Simulation summary

thermal ALD cycle NbF5 → purge → SiH3N(CH3)2 → purge for NbSi2 on the Si-terminated (10-12) surface of NbSi2, doses: 10 Pa for 2 s then 100 Pa for 10 s, with 5 s purges / a mean-field microkinetic model on RPBE//rev-vdW-DF2 (worse than guessing on published processes) (remark: this model missed its lab check; some by-products' volatility is assumed; saturation is unsure, as dense layers rebuild the surface; no growth of NbSi2; that may be false, as this functional puts deposition too far uphill) / net Nb growth per cycle at 200 °C: 0.00 atoms/nm² / net Si growth per cycle at 200 °C: 0.00 atoms/nm² / net Nb growth per cycle at 300 °C: 0.00 atoms/nm² / net Si growth per cycle at 300 °C: 0.00 atoms/nm² / net Nb growth per cycle at 400 °C: 0.00 atoms/nm² / net Si growth per cycle at 400 °C: 0.00 atoms/nm²